DFT results

Within DFT-r2SCAN, Mn₆RhPt (P4/mmm, no. 123) (remark: the crystal is unstable) is found to have a reaction energy for releasing solid Mn of 0.04 eV per Mn atom.